Simulation summary

Formula; Space group; System; Theory; Result
Ca3SSe2(11-20) slab; P-6m2, no. 187; 6.1 Å slab; HSE06@PBE; CBM depth below vacuum 2.29 eV
GaYO3; R-3c; -; DFT-PBE; "crystal density 6.038 g/cm3; ⟨dNN⟩ 2.039 Å; cell length a 5.492 Å; unit-cell edge length c 13.05 Å; average distance from Y to its 3 nearest neighbors 2.217 Å"